Crystal  System  Functional  Remark  Result
isolated slab with 8 metal-atom layers built from bulk P42/nmc Hf0.5Zr0.5O2 in the (112) orientation  indexed on a 3.6 × 3.6 × 5.2 Å cell, Hf and Zr in alternate planes, with 1 × (O replaced by 2 F) on each face per 37 Å² cell  HSE06 on r²SCAN+rVV10 geometries  not checked against measurements; the film left that phase as it relaxed, and what it became depends on the search; rough, as the bare film leaves this phase  surface reaction energy for HF on the bare film, per O swapped for 2 F with H2O eliminated (negative if downhill) -3.070 eV
a free-standing (100) film of 8 cation layers cut from tetragonal (P42/nmc) HfO2  indexed on a 3.6 × 3.6 × 5.2 Å cell, with 3 NH3 taken up on each face per 37 Å² cell  r²SCAN+rVV10  not checked against measurements; rough, as the bare film leaves this phase  ΔE_ads per NH3 vs. the bare slab (exothermic if negative) -0.986 eV
free-standing ZrO2 slab (parent phase: polar orthorhombic Pca21, orientation: (011), cation layers: 8)  polar axis c, with 4 H2O taken up on each face and 1 × (H⁺ taken off on the positive face and H⁺ added on the negative face) per 38 Å² cell  r²SCAN+rVV10  not checked against measurements; rough, as the bare film leaves this phase  H2O adsorption energy per cell relative to the bare film (negative = favorable) -9.497 eV